When the F(O)–Mg(Zn) pair in InGaZnO4 in P2/m (Ga and Zn ordered in rows, charge +1, on the O site with 1 Zn at 1.98 Å and 3 In at 2.15 to 2.17 Å, atom: O with 2 Ga at 1.89 Å, 1 Mg at 1.95 Å and 1 Zn at 2.40 Å, 2.0 Å from the defect) is calculated with PBEsol ΔSCF on r²SCAN geometries (remark: such values missed their lab check), the oxygen 1s core-electron binding energy minus its value at the same site in the defect-free lattice is 0.20 eV and the O 1s XPS chemical shift vs. the mean of all oxygen sites in the defect-free crystal is 0.46 eV.